Calculated properties

With HSE06, we obtain for Ruddlesden–Popper bilayer strontium ruthenate [Ccce] a calculated band-gap energy of 0.82 eV.

With r2SCAN, we obtain for Y2In3Ga2 [Cmmm] an yttrium 4d density of states at the Fermi energy per eV per yttrium atom of 0.97, an indium 5s density of states at the Fermi energy per eV per indium atom of 0.056, an indium 5p density of states at the Fermi energy per eV per indium atom of 0.29, a gallium 4s density of states at the Fermi energy per eV per gallium atom of 0.025 and a gallium 4p density of states at the Fermi energy per eV per gallium atom of 0.17.

Calculations on Ca2PtCu2 [Immm] with r2SCAN yield a zz component of the Ca electric-field-gradient tensor in its principal axis system of -1.86 ×10²¹ V/m², a ηQ(Ca) of 0.22, a Ca NQCC (absolute value) of 1.83 MHz, a maximum calcium nuclear quadrupole resonance (NQR) frequency of 0.390 MHz, a zz component of the Cu electric-field-gradient tensor in its principal axis system of 7.39 ×10²¹ V/m² and a ηQ(Cu) of 0.16.

Calculations on tetragonal In₄Ag₄Ba [P4₂/nmc] with r2SCAN yield a volume per atom of 24.6 A^3/atom.